Simulation summary

compound  system  theory  remark  result
the gas-phase dissociative electron attachment e⁻ + SiHMe → SiMe + H⁻  -  ωB97M-V//ωB97X-D3(BJ)  not checked against measurements  thermochemical threshold energy at 0 K 2.50 eV
post-abstraction complex for TiF4 + H → TiF3 + HF (gas phase)  doublet spin state  PBE0-D3(BJ)//ωB97X-D3(BJ)  not checked against measurements  enthalpy at 298 K relative to the separated reactants -57.8 kJ/mol